First-principles data

Formula	System	Theory	Remark	Atomic spin population (Voronoi partitioning) [electrons]
Si-I	substitutional manganese dopant, charge +1, spin 1, about Td symmetry, nucleus: Si with 4 Si at 2.36 Å, 5.95 Å from the atom with the most spin, mean of 12 alike	DD-PBE0 on HSE06 geometries	may be spin-contaminated	-0.019